crystal & system & functional & remark & average F–Cu ICOHP of added F bonded to 2 Cu [eV] & mean F-Cu bond order (ICOBI) for added F bonded to 2 Cu \\
\hline
bare Cu(110) following fluorine adsorption, 1.4 × 10¹⁴ cm⁻² F added & simulation cell with a 0.72 nm² cross-section parallel to the surface & r2SCAN+rVV10 & from a provisional projection & -1.60 & 0.17 \\